First-principles data

[vdW-DF2] cubic Ba₂TiSnO₆ (Fm3̄m, no. 225): mixing enthalpy with respect to Pm3̄m BaTiO₃ and Pm3̄m BaSnO₃ = -10.02 meV atom⁻¹